According to r2SCAN-D4/SMD//B3LYP-D4, the aqueous-phase reaction SiF₃-Si(SiH₃)(GeH₃)₂ + F⁻ (Si–Si cleavage, SiGe cluster model) (3 additional explicit waters, etchant concentration 1 mol/L, associative mechanism, alternative to the lowest-energy path located) (remark: this method missed its lab check; rough, as a constrained structure stands in for a saddle) has a Gibbs energy barrier at 25 °C (largest rise from the reactants or any minimum reached first) of 43.1 kJ/mol.

At the PBE0-D3(BJ)/SMD//B3LYP-D4 level, Si-Ge bond oxidation in an aqueous medium with H₂SO₅ as the oxidizing agent (SiGe represented by a Si(OH)₃-GeH₃ cluster) (microsolvated by 3 additional waters, 1 M etchant with its components preassociated, oxidation via a stepwise route) (remark: this method missed its lab check; ωB97M-V's barriers for Ge and SiGe are far above those from measured etch rates) shows a Gibbs energy barrier at 25 °C (largest rise from the reactants or any minimum reached first) of 69.2 kJ/mol and a log10 of the Eyring rate per bond in s⁻¹ (25 °C, 1 mol/L of preassociated etchant) of 0.7.

At the LC-ωPBE-D3(BJ)/SMD//B3LYP-D4 level, the aqueous cleavage of the Si-N bond of Si(NH2)2(OH)-NHSiH3 (a cluster model of silicon nitride) by HF2⁻ (no further explicit waters, etchant at 1 mol/L, an alternative to the lowest path found, associative path) (remark: this method missed its lab check; with so few waters the barrier may be far off; ωB97M-V's Si-N barriers are far below those from measured etch rates) shows a Gibbs energy barrier at 25 °C (largest rise from the reactants or any minimum reached first) of 90.1 kJ/mol.

According to PBE0-D3(BJ)/SMD//B3LYP-D4, the aqueous cleavage of the Ta-N bond of TaO(OH)2-NHTaO(OH)2 (a cluster model of the oxidised surface of a nitride of Ta) by HO2⁻ (keeping its O-O bond) (3 further explicit waters, etchant at 1 mol/L, a path on which the metal first binds the new group) (remark: this method missed its lab check; the metal has fewer neighbors than in many solids, so may react far more easily than its film; the metal may hold too few waters; ωB97M-V's barriers on metals are below measured ones; forms with a further bridge, which can be much lower, were left out) has a Gibbs energy barrier at 25 °C (largest rise from the reactants or any minimum reached first) of 64.8 kJ/mol and a log10 of the Eyring rate per bond in s⁻¹ (25 °C, 1 mol/L of etchant) of 1.4.

According to PBE0-D3(BJ)/SMD//B3LYP-D4, H₃PO₄-induced Si–C bond rupture in Si(OH)₂F-CH₂SiH₃ (a molecular model of SiC or SiCO) in aqueous media (3 additional explicit water molecules, 1 M etchant, associative mechanism) (remark: this method missed its lab check) has a Gibbs energy barrier at 25 °C (largest rise from the reactants or any minimum reached first) of 150.3 kJ/mol and a log10 of the Eyring rate per bond in s⁻¹ (25 °C, 1 mol/L of etchant) of -13.5.

At the PBE0-D3(BJ)/SMD//B3LYP-D4 level, the aqueous cleavage of the Si-N bond of Si(NHSiH3)(NH2)2-NHSiH3 (a cluster model of silicon nitride) by HO2⁻ (keeping its O-O bond) (3 further explicit waters, etchant at 1 mol/L, associative path) (remark: this method missed its lab check; ωB97M-V's Si-N barriers are far below those from measured etch rates) shows a Gibbs energy barrier at 25 °C (largest rise from the reactants or any minimum reached first) of 50.3 kJ/mol and a log10 of the Eyring rate per bond in s⁻¹ (25 °C, 1 mol/L of etchant) of 4.0.

At the ωB97M-V/C-PCM//B3LYP-D4 level, Si-N bond scission by aqueous HF in Si(OH)₃-NH₂ (a model cluster for Si3N4) (6 additional explicit water molecules, 1 M etchant, associative mechanism) (remark: this method missed its lab check; ωB97M-V's Si-N barriers are far below those from measured etch rates) shows a Gibbs energy barrier at 25 °C (largest rise from the reactants or any minimum reached first) of 31.8 kJ/mol and a log10 of the Eyring rate per bond in s⁻¹ (25 °C, 1 mol/L of etchant) of 7.2.

According to PBE0-D3(BJ)/SMD//B3LYP-D4, the aqueous cleavage of the Ge-Ge bond of GeH3-GeH3 (a cluster model of germanium) by NH2O⁻ (3 further explicit waters, etchant at 1 mol/L, direct path with no adduct) (remark: this method missed its lab check; ωB97M-V's barriers for Ge and SiGe are far above those from measured etch rates) has a Gibbs energy barrier at 25 °C (largest rise from the reactants or any minimum reached first) of 119.4 kJ/mol and a log10 of the Eyring rate per bond in s⁻¹ (25 °C, 1 mol/L of etchant) of -8.1.

According to ωB97M-V/SMD//B3LYP-D4, the In-N bond cleavage of InF₂(H₂O)-NHIn(OH)₂(H₂O) by aqueous H₂O₂ on a path conserving the O-O bond of H₂O₂, with InF₂(H₂O)-NHIn(OH)₂(H₂O) a cluster model of InN (3 additional explicit water molecules, 1 M etchant, alternative to the lowest pathway found, incoming group binds to the metal first) (remark: this method missed its lab check; the metal has fewer neighbors than in many solids, so may react far more easily than its film; the metal may hold too few waters; ωB97M-V's barriers on metals are below measured ones; forms with a further bridge, which can be much lower, were left out) has a Gibbs energy barrier at 25 °C (largest rise from the reactants or any minimum reached first) of 72.7 kJ/mol.

At the LC-ωPBE-D3(BJ)/SMD//B3LYP-D4 level, aqueous-phase scission of the germanium–oxygen bond in Ge(OGeH₃)(OH)₂-OGeH₃ (a molecular model for GeO₂) by the OH⁻ ion (3 additional explicit water molecules, 1 M etchant, associative mechanism) (remark: this method missed its lab check) shows a Gibbs energy barrier at 25 °C (largest rise from the reactants or any minimum reached first) of 37.6 kJ/mol and a log10 of the Eyring rate per bond in s⁻¹ (25 °C, 1 mol/L of etchant) of 6.2.

At the r2SCAN-D4/SMD//B3LYP-D4 level, OH⁻-induced Ge–Ge cleavage of GeH₂(GeH₃)-GeH₃ in water (cluster model for Ge) (1 M etchant, +2 explicit H2O, direct reaction, no adduct formed) (remark: this method missed its lab check; ωB97M-V's barriers for Ge and SiGe are far above those from measured etch rates) shows a Gibbs energy barrier at 25 °C (largest rise from the reactants or any minimum reached first) of 83.7 kJ/mol and a log10 of the Eyring rate per bond in s⁻¹ (25 °C, 1 mol/L of etchant) of -1.9.

According to LC-ωPBE-D3(BJ)/SMD//B3LYP-D4, aqueous-phase scission of the indium–phosphorus bond in In(OH)₂(H₂O)-PH₂ (a molecular model for InP) by the OH⁻ ion (microsolvated with 4 more H2O, 1 mol/L etchant, alternative to the lowest pathway located, hydrolysis) (remark: this method missed its lab check; the metal has fewer neighbors than in many solids, so may react far more easily than its film; the metal may hold too few waters; ωB97M-V's barriers on metals are below measured ones) has a Gibbs energy barrier at 25 °C (largest rise from the reactants or any minimum reached first) of 95.8 kJ/mol.

According to LC-ωPBE-D3(BJ)/SMD//B3LYP-D4, the aqueous cleavage of the Si-N bond of SiF3-NHSiF3 (a cluster model of silicon nitride) by HF (3 further explicit waters, etchant at 1 mol/L, associative path) (remark: this method missed its lab check; ωB97M-V's Si-N barriers are far below those from measured etch rates) has a Gibbs energy barrier at 25 °C (largest rise from the reactants or any minimum reached first) of 34.3 kJ/mol and a log10 of the Eyring rate per bond in s⁻¹ (25 °C, 1 mol/L of etchant) of 6.8.

According to r2SCAN-D4/SMD//B3LYP-D4, the cleavage of the Si-C bond of Si(OH)₃-CF₃ by water in aqueous solution, with Si(OH)₃-CF₃ as a cluster model of a low-k film as made or after a plasma (3 additional explicit water molecules, pure water, associative mechanism) (remark: this method missed its lab check) has a Gibbs energy barrier at 25 °C (largest rise from the reactants or any minimum reached first) of 88.8 kJ/mol and a log10 of the Eyring rate per bond in s⁻¹ (25 °C, in pure water) of -2.8.

According to LC-ωPBE-D3(BJ)/SMD//B3LYP-D4, the aqueous cleavage of the Si-N bond of Si(SiH3)2(NH2)-NHSiH3 (a cluster model of silicon-rich nitride) by HF with H3O⁺ (3 further explicit waters, etchant at 1 mol/L, its parts already together, associative path) (remark: this method missed its lab check; probably overstates the barrier, as another protonated group would leave first; rough, as its top isn't a saddle; ωB97M-V's Si-N barriers are far below those from measured etch rates) has a Gibbs energy barrier at 25 °C (largest rise from the reactants or any minimum reached first) of 26.0 kJ/mol and a log10 of the Eyring rate per bond in s⁻¹ (25 °C, 1 mol/L of preassociated etchant) of 8.2.

At the ωB97M-V/C-PCM//B3LYP-D4 level, the aqueous-phase hydrolysis of the Sn-O linkage by H₃O⁺ in the Sn(OH)F₂-OSn(OH)₃ cluster representing SnO₂ (3 extra explicit H2O, [etchant] = 1 M, hydrolysis pathway) (remark: this method missed its lab check; the metal has fewer neighbors than in many solids, so may react far more easily than its film; the metal may hold too few waters; ωB97M-V's barriers on metals are below measured ones; forms with a further bridge, which can be much lower, were left out) shows a Gibbs energy barrier at 25 °C (largest rise from the reactants or any minimum reached first) of 66.7 kJ/mol and a log10 of the Eyring rate per bond in s⁻¹ (25 °C, 1 mol/L of etchant) of 1.1.

According to PBE0-D3(BJ)/SMD//B3LYP-D4, the acidic hydrolysis of Ge(OH)₃-OSiH₃ (model cluster for the oxide of SiGe) at its Ge–O bond using H₃O⁺ in aqueous medium (4 additional explicit water molecules, 1 M etchant, associative mechanism) (remark: this method missed its lab check; probably too high, as the hydronium must stay beside the bond) has a Gibbs energy barrier at 25 °C (largest rise from the reactants or any minimum reached first) of 52.0 kJ/mol and a log10 of the Eyring rate per bond in s⁻¹ (25 °C, 1 mol/L of etchant) of 3.7.

At the ωB97M-V/SMD//B3LYP-D4 level, the cleavage of the Si-O bond in the hydrogen silsesquioxane model cluster SiH₃-OSiH₃ by aqueous OH⁻ (3 additional explicit water molecules, 1 M etchant, associative mechanism) (remark: this method missed its lab check) shows a Gibbs energy barrier at 25 °C (largest rise from the reactants or any minimum reached first) of 32.0 kJ/mol, a log10 of the Eyring rate per bond in s⁻¹ (25 °C, 1 mol/L of etchant) of 7.2 and a log10 of the second-order Eyring rate constant per bond in L mol⁻¹ s⁻¹ (25 °C, dilute limit) of 7.2.

At the r2SCAN-D4/SMD//B3LYP-D4 level, the aqueous cleavage of the Si-O bond of Si(OH)2F-OH by water (3 further explicit waters, in pure water, an alternative to the lowest path found, associative path) (remark: this method missed its lab check; a structure keeps a stray imaginary mode) shows a Gibbs energy barrier at 25 °C (largest rise from the reactants or any minimum reached first) of 46.6 kJ/mol.

According to PBE0-D3(BJ)/SMD//B3LYP-D4, the aqueous cleavage of the Si-C bond of Si(OH)3-CH3 (a cluster model of a low-k organosilicate) by HF2⁻ (4 further explicit waters, etchant at 1 mol/L, associative path) (remark: this method missed its lab check) has a Gibbs energy barrier at 25 °C (largest rise from the reactants or any minimum reached first) of 154.6 kJ/mol and a log10 of the Eyring rate per bond in s⁻¹ (25 °C, 1 mol/L of etchant) of -14.3.

According to ωB97M-V/C-PCM//B3LYP-D4, aqueous-phase scission of the silicon–germanium bond in SiH₂(GeH₃)-GeH₃ (a molecular model for SiGe) by the HF₂⁻ ion (2 additional explicit water molecules, 1 M etchant, associative mechanism) (remark: this method missed its lab check; ωB97M-V's barriers for Ge and SiGe are far above those from measured etch rates) has a Gibbs energy barrier at 25 °C (largest rise from the reactants or any minimum reached first) of 83.6 kJ/mol and a log10 of the Eyring rate per bond in s⁻¹ (25 °C, 1 mol/L of etchant) of -1.9.

According to ωB97M-V/C-PCM//B3LYP-D4, the aqueous cleavage of the Si-N bond of Si(OH)3-N(CH3)SiH3 (a cluster model of SiCN) by HF (3 further explicit waters, etchant at 1 mol/L, associative path) (remark: this method missed its lab check; ωB97M-V's Si-N barriers are far below those from measured etch rates) has a Gibbs energy barrier at 25 °C (largest rise from the reactants or any minimum reached first) of 38.1 kJ/mol and a log10 of the Eyring rate per bond in s⁻¹ (25 °C, 1 mol/L of etchant) of 6.1.

At the DLPNO-CCSD(T)/CBS//B3LYP-D4 plus ωB97M-V/SMD solvation level, HF attack on an Al(OH)₂(H₂O)-PH₂ cluster representing AlP with Al–P bond rupture in aqueous medium (3 additional explicit H₂O, etchant at 1 mol L⁻¹, alternative pathway (direct, no adduct) rather than the lowest found) (remark: this method missed its lab check; the metal has fewer neighbors than in many solids, so may react far more easily than its film; the metal may hold too few waters; ωB97M-V's barriers on metals are below measured ones) shows a Gibbs energy barrier at 25 °C (largest rise from the reactants or any minimum reached first) of 41.0 kJ/mol.

According to ωB97M-V/SMD//B3LYP-D4, OH⁻-induced Ge–Ge cleavage of Ge(GeH₃)₂F-GeH₃ in water (cluster model for Ge) (3 additional explicit water molecules, 1 M etchant, associative mechanism) (remark: this method missed its lab check; ωB97M-V's barriers for Ge and SiGe are far above those from measured etch rates) has a Gibbs energy barrier at 25 °C (largest rise from the reactants or any minimum reached first) of 93.8 kJ/mol, a log10 of the Eyring rate per bond in s⁻¹ (25 °C, 1 mol/L of etchant) of -3.6 and a log10 of the second-order Eyring rate constant per bond in L mol⁻¹ s⁻¹ (25 °C, dilute limit) of -1.9.

According to LC-ωPBE-D3(BJ)/SMD//B3LYP-D4, Si(OH)F₂–OSiH₃ + H2O (aqueous Si–O cleavage, SiO₂ cluster model) (no added explicit water, 1 mol L⁻¹ etchant, associative reaction path) (remark: this method missed its lab check) has a Gibbs energy barrier at 25 °C (largest rise from the reactants or any minimum reached first) of 118.7 kJ/mol and a log10 of the Eyring rate per bond in s⁻¹ (25 °C, in pure water) of -8.0.

At the r2SCAN-D4/SMD//B3LYP-D4 level, the Ge–H oxidation reaction between the germanium model cluster Ge(GeH₃)₂F-H and H₂O₂ in water (+3 explicit H2O, 1 M etchant, 1-step oxidation, alternative to the lowest route found) (remark: this method missed its lab check; ωB97M-V's barriers for Ge and SiGe are far above those from measured etch rates) shows a Gibbs energy barrier at 25 °C (largest rise from the reactants or any minimum reached first) of 111.4 kJ/mol.

At the PBE0-D3(BJ)/SMD//B3LYP-D4 level, the aqueous-phase hydrolysis of the Ga-N linkage by H₃O⁺ in the GaCl₂(H₂O)-NHGa(OH)₂(H₂O) cluster representing GaN (3 extra explicit H2O, [etchant] = 1 M, hydrolysis pathway) (remark: this method missed its lab check; the metal has fewer neighbors than in many solids, so may react far more easily than its film; the metal may hold too few waters; ωB97M-V's barriers on metals are below measured ones; forms with a further bridge, which can be much lower, were left out) shows a Gibbs energy barrier at 25 °C (largest rise from the reactants or any minimum reached first) of 77.0 kJ/mol and a log10 of the Eyring rate per bond in s⁻¹ (25 °C, 1 mol/L of etchant) of -0.7.

At the ωB97M-V/C-PCM//B3LYP-D4 level, the aqueous cleavage of the Ge-Si bond of Ge(OH)3-SiH3 (a cluster model of SiGe) by water (helped by H3PO4) (3 further explicit waters, etchant at 1 mol/L, an alternative to the lowest path found, associative path) (remark: this method missed its lab check; ωB97M-V's barriers for Ge and SiGe are far above those from measured etch rates) shows a Gibbs energy barrier at 25 °C (largest rise from the reactants or any minimum reached first) of 199.8 kJ/mol.

At the PBE0-D3(BJ)/SMD//B3LYP-D4 level, the aqueous cleavage of the Zr-O bond of Zr(OH)3-OZr(OH)3 (a cluster model of ZrO2) by H3PO4 (no further explicit waters, etchant at 1 mol/L, a path on which the metal first binds the new group) (remark: this method missed its lab check; the metal has fewer neighbors than in many solids, so may react far more easily than its film; the metal may hold too few waters; ωB97M-V's barriers on metals are below measured ones; forms with a further bridge, which can be much lower, were left out) shows a Gibbs energy barrier at 25 °C (largest rise from the reactants or any minimum reached first, even off the path) of 51.9 kJ/mol and a log10 of the Eyring rate per bond in s⁻¹ (25 °C, 1 mol/L of etchant) of 3.7.

At the r2SCAN-D4/SMD//B3LYP-D4 level, attack by H₂F₃⁻(aq) on the SiON model cluster Si(OSiH₃)(NH₂)₂-NHSiH₃ with rupture of the Si–N bond (3 additional explicit water molecules, 1 M etchant, associative mechanism) (remark: this method missed its lab check; probably overstates the barrier, as another protonated group would leave first; ωB97M-V's Si-N barriers are far below those from measured etch rates) shows a Gibbs energy barrier at 25 °C (largest rise from the reactants or any minimum reached first) of 55.7 kJ/mol and a log10 of the Eyring rate per bond in s⁻¹ (25 °C, 1 mol/L of etchant) of 3.0.

According to ωB97M-V/C-PCM//B3LYP-D4, Si–N bond scission by aqueous HF/H₃PO₄ in the SiN_x model cluster Si(NH₂)₃-N(SiH₃)₂ (explicit solvation by 3 extra waters, 1 molar etchant in preassociated form, associative channel) (remark: this method missed its lab check; probably overstates the barrier, as another protonated group would leave first; rough, as its top isn't a saddle; ωB97M-V's Si-N barriers are far below those from measured etch rates) has a Gibbs energy barrier at 25 °C (largest rise from the reactants or any minimum reached first) of 124.1 kJ/mol and a log10 of the Eyring rate per bond in s⁻¹ (25 °C, 1 mol/L of preassociated etchant) of -9.0.

According to ωB97M-V/C-PCM//B3LYP-D4, the aqueous oxidation of the In-P bond of In(OH)2(H2O)-PH2 (a cluster model of InP) by H2O2 (2 further explicit waters, etchant at 1 mol/L, multistep oxidation) (remark: this method missed its lab check; B3LYP-D4 and ωB97M-V disagree, so the saddle may be misplaced; probably too high, as this functional overestimates saddles with a long O-O bond; the metal has fewer neighbors than in many solids, so may react far more easily than its film; the metal may hold too few waters; ωB97M-V's barriers on metals are below measured ones) has a Gibbs energy barrier at 25 °C (largest rise from the reactants or any minimum reached first) of 128.7 kJ/mol and a log10 of the Eyring rate per bond in s⁻¹ (25 °C, 1 mol/L of etchant) of -9.7.